crystal; space group; theory; remark; mixing energy relative to Al2Ge2O7 and Ga2Ge2O7 in the C2/c structure [meV/atom]
GaAl3Ge4O14; P1; PBEsol0; doubtful: it includes the strain energy of another functional's geometry; 1.313
AlGa3Ge4O14; P1; DFT (r2SCAN); -; 1.344